* rhombohedral In₂CdSiO₆ (R3), uniaxially strained by +1.5% along [0001]: rMS-RPBEl electron band mass 0.20 mₑ
* gamma-CuI (F-43m): LDA+U polycrystalline shear modulus in the Voigt-Reuss-Hill approximation 15.97 GPa, aggregate Young's modulus Y (VRH) 43.37 GPa, elastic constant C11 63.24 GPa, elastic constant C12 44.76 GPa, elastic constant C44 23.04 GPa [lab value: C11 = 45.1 GPa (sphalerite), C12 = 30.7 GPa (sphalerite), C44 = 18.2 GPa (sphalerite)]
* LiCa2AgCl6 (R3), at 2 GPa: HSE06+BSE Eb^exc of the direct-exciton ground state 1.309 eV, reflectance R at λ = 589 nm 9.414 %, refractive index n (λ = 589 nm) 1.885
* trigonal Lu₂CN₂O₂ (P3̄m1): PBEsol electron band mass 0.62 mₑ
* orthorhombic Ni₂Pd₃RuSi₃ (Amm2): r2SCAN Debye temperature from elastic wave velocities 373.4 K
* monoclinic GaIn₃PAs₃ (Cm), -1% (001) biaxial strain: r2SCAN longest P–neighbour distance in the first coordination sphere 2.580 Å, lattice strain Δd/d0 of the (001) planes 0.843 %
* LaIrAs (I41md), -1.5% uniaxial strain along [100]: MACE-MPA-0 (machine-learned potential) strain energy 1.114 meV atom⁻¹, uniaxial stress (+ tensile, − compressive) -1.075 GPa
* tetragonal Fe₂Au₂Sr₃O₅Se₂ (I4/mmm): TASK N(E) within ~0.4 eV of EF 0.162 states/eV per atom, spin polarization ratio near the Fermi energy -70.91 %, highest spin magnetic moment among all atomic sites 4.155 μB
* tetragonal MoWGeSi₃ (P4mm), +2.25% (001) biaxial strain: PBEsol computed band gap 0.00 eV
* monoclinic Ag₂Sb₂MnS₆ (C2/m): r2SCAN longitudinal sound velocity vl (polycrystalline) 4.143 km s⁻¹, polycrystalline transverse sound velocity 2.138 km s⁻¹, Debye temperature from elastic wave velocities 257.9 K
* LiY2RuO6 (C2/m): HLE17 highest spin magnetic moment among all atomic sites 2.108 μB
* triclinic WTa₃As₄ (P1̄): LDA (remark: doubtful: it includes the strain energy of another functional's geometry) ΔE vs. Cc order 3.087 meV atom⁻¹
* tetragonal AuCuCs₂I₆ (I4/mmm): PBEsol (remark: doubtful: two programs disagree under PBEsol) electron band mass 0.31 mₑ
* trigonal SnY₃Mg₂ (P3̄m1), using the Mg₂Y₃Al cell parameters: SevenNet-l3i5 (machine-learned potential) bulk modulus B0 55 GPa
* Ca3Sc4O9 (R3): SevenNet-0+D3(BJ) (machine-learned potential) bulk modulus B0 139 GPa
* orthorhombic V₃GeN (Cmcm), under biaxial strain of +3.6% in the (001) plane, other dimensions fixed: PBEsol N(E) within ~0.2 eV of EF 0.825 states/eV per atom, strain energy 36.58 meV atom⁻¹, avg. in-plane stress (+ = tension) 13.12 GPa